DFT results

With LAK on r2SCAN geometries, we obtain for a Ga atom (bonded to 4 O; 3.58 Å from the defect) at interstitial H (charge -1; as a hydroxyl; nearest metals Ga at 2.5 Å, Zn at 2.6 Å, Zn at 2.7 Å, Zn at 2.8 Å and Ga at 2.8 Å) in amorphous oxide of Ga and Zn in the atomic ratio 1:2 (remark: such values missed their lab check; a learned potential made the glass; metals trap two of the electrons, and in HSE06 such forms are almost never as stable as charge +1) a quadrupole coupling C_Q of ⁷¹Ga of 13.0 MHz.

Calculations on a Ga atom (neighbours O at 1.88, 1.90, 1.94 and 1.97 Å; H at 1.74 Å; nearest metal Ga at 2.93 Å; 1.74 Å from the defect) at an O vacancy holding two H (charge 0; as two H on metals; the missing O was bonded to 3 Ga; nearest metals Ga at 1.7 Å, Ga at 1.9 Å, Ga at 2.1 Å, Zn at 2.9 Å and Ga at 3.0 Å) in amorphous oxide of Ga and Zn in the atomic ratio 5:1 with HSE06 on r2SCAN geometries (remark: such values missed their lab check; a learned potential made the glass) yield a quadrupole coupling C_Q of ⁷¹Ga of 22.6 MHz and a field-gradient asymmetry η of 0.43.

With r²SCAN, we obtain for a Ga atom (bonded to 4 O; 3.88 Å from the defect) at an O vacancy (charge 0; the missing O was bonded to 3 Ga; nearest metals Ga at 1.5 Å, Ga at 1.5 Å, Ga at 3.4 Å, Ga at 3.7 Å and Ga at 3.7 Å) in amorphous oxide of In and Ga in the atomic ratio 1:5 (remark: such values missed their lab check; a learned potential made the glass; includes a lasting rearrangement of the glass) a quadrupole coupling C_Q of ⁷¹Ga of -20.2 MHz and a field-gradient asymmetry η of 0.74.

Calculations on a Ga atom (bonded to 4 O; 3.63 Å from the defect) at interstitial H (charge -1; as a hydroxyl; nearest metals Ga at 2.4 Å, In at 2.7 Å, Ga at 2.8 Å, Ga at 3.1 Å and Ga at 3.2 Å) in amorphous oxide of In and Ga in the atomic ratio 1:2 with r²SCAN (remark: such values missed their lab check; a learned potential made the glass; metals trap two of the electrons, and in HSE06 such forms are almost never as stable as charge +1; includes a lasting rearrangement of the glass) yield a quadrupole coupling C_Q of ⁷¹Ga of -19.9 MHz and a field-gradient asymmetry η of 0.40.